- amorphous In-Ga oxide (In:Ga = 1:1), O atom (neighbours In at 2.09 Å (which has 6 O), In at 2.11 Å (6 O), In at 2.24 Å (5 O), In at 2.26 Å (6 O); 3.19 Å from the defect) at an O vacancy (charge +2; the missing O was bonded to 1 In and 2 Ga; nearest metals Ga at 1.9 Å, In at 2.5 Å, Ga at 2.7 Å, In at 3.4 Å and Ga at 3.5 Å): r2SCAN ΔSCF (remark: not checked against measurements; a learned potential made the glass; includes a lasting rearrangement of the glass; without the cell's charged background, about 0.2 eV higher per unit of positive charge) E$_B$(O 1s) − ⟨E$_B$(O 1s, defect-free film)⟩ 0.07 eV
- two-atom system of uncharged Sn and La in free space, collision treated classically, repulsive wall only, lowest state found, as a function of relative translational energy: scalar-relativistic ωB97M-V (remark: not checked against measurements) MTCS at 100 eV 6.07 Å², MTCS at 300 eV 3.78 Å², MTCS at 1000 eV 2.11 Å², MTCS at 3000 eV 1.13 Å²
- Ru(0001), with a quarter layer of O in hcp hollows (2×2), surface Ru atom (bonded to 9 Ru, and to Cl of the adsorbate; 1.2 Å below the adsorbate-free surface's top heavy atom; one of 2 alike) beside reacted SOCl2 (split into OS (on Ru) and 2 × Cl (on Ru)), coverage 0.99 per nm²: r2SCAN+rVV10 (remark: other products may be lower) min. Ru-Ru bond distance 2.57 Å, upper end of the Ru–Ru bond-length range 2.71 Å, substrate–adsorbate bond distance d(Ru–Cl) 2.45 Å
- decomposition of the ZnCl adsorbate to Zn and Cl adatoms on iridium (111): harmonic transition-state theory on optB88-vdW//rev-vdW-DF2 (remark: the same calculation in rev-vdW-DF2 missed its lab check on barriers) log10 of the rate constant of the forward reaction in s⁻¹ at 200 °C 6.7, log10 of the rate constant of the forward reaction in s⁻¹ at 300 °C 7.6, log10 of the rate constant of the forward reaction in s⁻¹ at 400 °C 8.3, log10 of the backward rate constant in site⁻¹ s⁻¹ at 300 °C and unit coverages 11.0
- two-atom system of uncharged Mn and Ta in free space, lowest-energy state found, separate α and β spatial orbitals: scalar-relativistic r2SCAN net number of unpaired electrons at 0.3 Å 2, net number of unpaired electrons at 0.35 Å 4, net number of unpaired electrons at 0.4 Å 4, net number of unpaired electrons at 0.45 Å 2, net number of unpaired electrons at 0.5 Å 2, net number of unpaired electrons at 0.6 Å 2
- polar orthorhombic ZrO$_2$ containing Si on 3.12% of cation sites and uncompensated V_O on 3.12% of O sites, stress-free, Zr$_{31}$SiO$_{62}$ SQS supercell, one configuration: r2SCAN+rVV10 (remark: not checked against measurements) Hill-averaged bulk modulus 202 GPa, G$_H$ 100 GPa
- 4H-SiC, zirconium-on-carbon substitution (Zr$_{\mathrm{C}}$), at the 2a Wyckoff position with 4 Si nearest neighbours, average distance 1.89 Å: DD-RSH-CAM closest zirconium–carbon distance, charge state +4 2.34 Å, off-center displacement of Zr (charge state +4) 1.07 Å, closest zirconium–silicon distance, charge state +3 2.34 Å, off-center displacement of Zr (charge state +3) 1.03 Å, closest zirconium–silicon distance, charge state +2 2.32 Å, off-center displacement of Zr (charge state +2) 0.95 Å
- corundum (Al$_2$O$_3$), carbon-vacancy pair (C$_{\mathrm{Al}}$–Vac$_{\mathrm{O}}$), charge +1, atom: O with 1 C at 1.34 Å and 2 Al at 1.96 to 2.24 Å, 1.3 Å from the defect: PBEsol ΔSCF on r2SCAN geometries (remark: such values missed their lab check) change in oxygen 1s binding energy from its perfect-crystal value 1.94 eV
- Ge–H bond-breaking reaction of Ge(SiH$_3$)$_2$(OH)–H, a cluster model for SiGe, with OH⁻(aq), 3 added explicit waters, c(etchant) = 1 mol/L, along the associative path: LC-ωPBE-D3(BJ)/SMD//B3LYP-D4 (remark: this method missed its lab check; no saddle was found, so a constrained structure stands in for it) Gibbs energy of the Ge–H cleavage transition state (TS2) at 25 °C measured from the reactants at infinite separation 107.3 kJ/mol
- gas-phase reaction SiH2I2 → SiI2 + H2: ωB97M-V//PBE0-D3(BJ) (remark: this method missed its lab check) H$_{TS}$ − H$_{reactants}$ at 298 K, single step 262.2 kJ/mol, Gibbs activation energy of the one-step reaction at 298 K and 1 bar 260 kJ/mol, Gibbs activation energy of the one-step reaction at 500 K and 1 bar 259 kJ/mol, Gibbs activation energy of the one-step reaction at 700 K and 1 bar 258 kJ/mol
- hydroxylated α-cristobalite SiO$_2$(101) (single silanols, 4.9 OH/nm²), Ge atom (bonded to 2 Cl, and to O of the surface) of intact adsorbed GeCl2, adsorption density 0.61 nm⁻²: r2SCAN ΔSCF on r2SCAN+rVV10 geometries (remark: its lab check passed, but had no case like this; a 3p hole stands in for the 3d one) binding energy E$_b$ of the germanium 3d5/2 level with respect to the vacuum level of the surface without adsorbates (calibrated to one measured line) 37.32 eV
- ordered Ge$_{0.25}$Si$_{0.75}$ [P-4m2, #115], erbium-on-silicon substitution (Er$_{\mathrm{Si}}$), ordered alloy, host site 2g (neighbors: 2 × Si, 2 × Ge, ⟨d⟩ = 2.38 Å): DD-RSH-CAM (remark: a further charge may be stable; this method missed its lab check) most positive stable charge 1 e, lowest stable defect charge state -1 e